Mn7Fe intermetallic (Fm-3m, cubic), (111) surface; RPBE (remark: relaxed again into space group I4/mmm, with a volume 12% smaller than its try's); Ead of C using RPBE 1.28 eV